Calculated properties

calcium fluoride CaF2, (010) slab, thickness of about 7 Å, with substitution of the outermost F by Br by PBEsol+D3(BJ) => IP 7.50 eV